{"formula": "orthorhombic Al3PAs2", "sg": "Imm2", "case": "ε = +2% along [010], all other strain components zero", "xc": "DFT-LDA", "m_e* [m₀]": 0.35}
{"formula": "tetragonal ordered CsPbCl1.5Br1.5", "sg": "P-4m2", "case": "(001)-plane biaxial strain: +2%", "xc": "DFT (PBEsol)", "m_e* [m₀]": 0.24}
{"formula": "monoclinic Y3Sc4GaN8", "sg": "Pm", "xc": "DFT (PBE)", "m_e* [m₀]": 0.24}
{"formula": "BaSrMoWO8", "sg": "I-4", "xc": "DFT (PBEsol)", "m_e* [m₀]": 2.22}
{"formula": "ZrSSe", "case": "sheet, -0.8% biaxial strain in its plane", "xc": "WC+SOC", "m_e* [m₀]": 0.37}
{"formula": "orthorhombic ordered Ge0.5Si0.5O2", "sg": "C222_1", "case": "-1% axial strain in the [001] direction", "xc": "DFT (PBEsol)", "m_e* [m₀]": 0.52}
{"formula": "trigonal ordered Mg0.25Cd0.25Zn0.5S", "sg": "P3m1", "xc": "GLLB-SC", "m_e* [m₀]": 0.22}
{"formula": "monoclinic In4YAl3N8", "sg": "Cm", "xc": "DFT-LDA", "m_e* [m₀]": 0.15}
{"formula": "rhombohedral ScAlIn2O6", "sg": "R3", "case": "-1.5% axial strain in the [0001] direction", "xc": "DFT (PBEsol)", "m_e* [m₀]": 0.32}
{"formula": "cubic LaAlO3", "sg": "Pm-3m", "case": "-1% uniaxial strain along [110]", "xc": "DFT (PBE)", "m_e* [m₀]": 0.58}
{"formula": "antifluorite Li2Se", "sg": "Fm-3m", "xc": "PBE+D3(BJ)", "m_e* [m₀]": 0.37}
{"formula": "monoclinic InAlSe3", "sg": "Cm", "xc": "revPBE+D3(BJ)", "m_e* [m₀]": 0.14}
{"formula": "monoclinic Ta3VO10", "sg": "Pm", "xc": "DFT (PBEsol)", "remark": "doubtful", "m_e* [m₀]": 2.92}
{"formula": "delafossite-type CuTaN2", "case": "(10-10)-plane biaxial strain: -1.6%", "xc": "r2SCAN meta-GGA", "remark": "doubtful", "m_e* [m₀]": 0.34}
{"formula": "33R-SiC", "sg": "R3m", "case": "ε = +3% along [11-20], all other strain components zero", "xc": "GFN1-xTB (tight binding)", "m_e* [m₀]": 0.59, "experimental value": "unstrained SiC (alpha, wurtzite, P63mc): electron mass 0.6 m_e (300 K)"}
{"formula": "trigonal YLuO3", "sg": "P3m1", "xc": "DFT (PBE)", "m_e* [m₀]": 0.80}
{"formula": "matlockite-type BiOBr", "case": "(001)-plane biaxial strain: +0.8%", "xc": "DFT-LDA", "m_e* [m₀]": 0.41}
{"formula": "orthorhombic PbGeSSe", "sg": "Pmn2_1", "case": "[001], [100] shear strain component = +4.5%", "xc": "DFT (PBE)", "m_e* [m₀]": 0.29}
{"formula": "WMoS4", "sg": "Pm", "case": "+1% biaxial strain in the (001) plane", "xc": "GFN1-xTB (tight binding)", "remark": "doubtful", "m_e* [m₀]": 0.72}
{"formula": "rhombohedral Na2BiPO6", "sg": "R-3", "xc": "DFT (PBE)", "m_e* [m₀]": 2.41}
{"formula": "trigonal K2PtC2", "sg": "P-3m1", "xc": "DFT (PBEsol)", "remark": "doubtful: the differences between the cells may be largely numerical noise or rounding", "m_e* [m₀]": 0.24}
{"formula": "monoclinic ordered W0.5Mo0.5O3", "sg": "P2_1", "xc": "r2SCAN meta-GGA", "remark": "doubtful", "m_e* [m₀]": 0.62}
{"formula": "monoclinic Ca4SbB3O10", "sg": "Cm", "xc": "PBE+D3", "m_e* [m₀]": 0.88}
{"formula": "anatase-type SnO2", "case": "(100)-plane biaxial strain: -1.5%", "xc": "r2SCAN meta-GGA", "m_e* [m₀]": 0.25, "experimental value": "unstrained SnO2 (P42/mnm): electron mass 0.3 m_e (density-of-states)"}